Simulation summary

clean Ru(0001), O atom (in C5H7O2; bonded to C, and to Ru of the surface; O-C 1.31 Å, O-surface Ru 2.03 Å) of the adsorbed product of the step Cu(acac)2 → Cu(acac)* + acac*, at a coverage of 0.99/nm²; r2SCAN+rVV10 (remark: the product may have lower forms); height above the topmost non-hydrogen atom of the adsorbate-free surface: 2.0 Å
am-Al₂O₃ with a surface F concentration of 7.2 at./nm², Cl atom (in Cl3Hf; bonded to Hf; Cl-Hf 2.32 Å; one of 2 alike) of reacted HfCl4 (split into Cl3Hf (on F and O) and Cl (on Al)), at a coverage of 0.90/nm²; r2SCAN+rVV10 (remark: one small patch, and a learned potential made the glass; the surface is metastable, as it has a lower form; other products may be lower); height above the topmost non-hydrogen atom of the adsorbate-free surface: 2.1 Å
dried non-crystalline SiO₂ with strained, surface-exposed Si and free OH at an areal density of 1.4 nm⁻², Cl atom (in Cl5Ta; bonded to Ta; Cl-Ta 2.26 Å) of reacted TaCl5 (inserted into a surface Si-O bond), at a coverage of 0.69/nm²; r2SCAN+rVV10 (remark: one small patch, and a learned potential made the glass; the surface is metastable, as it has a lower form; other products may be lower); height above the topmost non-hydrogen atom of the adsorbate-free surface: -0.4 Å
clean monoclinic HfO₂(1̄11) surface, F atom (in C4F5; bonded to C; F-C 1.38 Å; one of 2 alike) of reacted hexafluorobutadiene (split into C4F5 (on Hf and O) and F (on Hf)), at a coverage of 0.76/nm²; r2SCAN+rVV10 (remark: other products may be lower); height above the topmost non-hydrogen atom of the adsorbate-free surface: 1.8 Å
hydroxylated m-ZrO₂(1̄11) at a bridging OH coverage of 4.5 nm⁻², Zr atom (in C9H17N2O3Zr; bonded to 2 N and 3 C, and to 2 O of the surface) of the adsorbed product of the step O-Zr(C5H5)(NMe2)2* + O3 → O-Zr(NMe2)2(C5H5O3)* (earlier: ZrCp(NMe2)3 binds at O-H and loses NMe2 as HNMe2), at a coverage of 0.75/nm²; r2SCAN+rVV10 (remark: the product may have lower forms); height above the topmost non-hydrogen atom of the adsorbate-free surface: 1.2 Å
bare (001) surface of C54-TiSi₂, C atom (bonded to O and W; C-O 1.15 Å, C-W 2.01 Å; one of 2 alike) of intact adsorbed W(CO)6, at a coverage of 0.64/nm²; r2SCAN+rVV10 (remark: the thin slab distorts; the surface is metastable, as it has a lower form; at best metastable, as a reacted form is lower); height above the topmost non-hydrogen atom of the adsorbate-free surface: 3.7 Å
bare NiSi(010), in the setting Pnma, whose b is the shortest axis, Cl atom (bonded to Si of the surface; Cl-surface Si 2.12 Å) of reacted GeCl4 (split into Cl3Ge (on Ni and Si) and Cl (on Si)), coverage 0.89 per nm²; r2SCAN+rVV10 (remark: the thin slab distorts; the surface is metastable, as it has a lower form; other products may be lower); height above the topmost non-hydrogen atom of the adsorbate-free surface: 2.0 Å
clean Ir(111), Cl atom (bonded to Mo, and to Ir of the surface; Cl-Mo 2.82 Å, Cl-surface Ir 2.36 Å) of intact adsorbed MoOCl4, at a coverage of 0.98/nm²; r2SCAN+rVV10 (remark: partly dissociated, with a bond stretched by over 18%; at best metastable, as a reacted form is lower); height above the topmost non-hydrogen atom of the adsorbate-free surface: 2.4 Å
bare (101̄0) face of AlN, F atom (in F4W; bonded to W; F-W 1.87 Å) of reacted WF6 (split into F4W (on Al and N) and 2 × F (on Al)), at a coverage of 1.08/nm²; r2SCAN+rVV10 (remark: other products may be lower); height above the topmost non-hydrogen atom of the adsorbate-free surface: 3.2 Å
clean Cu(111), C atom (bonded to N and 2 C; C-N 1.36 Å, C-C 1.39 to 1.41 Å) of intact adsorbed benzotriazole, at a coverage of 1.14/nm²; r2SCAN+rVV10; height above the topmost non-hydrogen atom of the adsorbate-free surface: 3.4 Å
bare Si(100) p(2×2) surface with tilted dimers, Cl atom (bonded to Ta; Cl-Ta 2.30 Å) of intact adsorbed TaCl5, at a coverage of 0.85/nm²; r2SCAN+rVV10 (remark: partly dissociated, with a bond stretched by over 18%; at best metastable, as a reacted form is lower); height above the topmost non-hydrogen atom of the adsorbate-free surface: 4.2 Å
clean Co(0001), F atom (in F5Mo; bonded to Mo, and to Co of the surface; F-Mo 1.94 Å, F-surface Co 2.10 Å; one of 2 alike) of reacted MoF6 (split into F5Mo (on Co) and F (on Co)), at a coverage of 1.19/nm²; r2SCAN+rVV10 (remark: other products may be lower); height above the topmost non-hydrogen atom of the adsorbate-free surface: 2.2 Å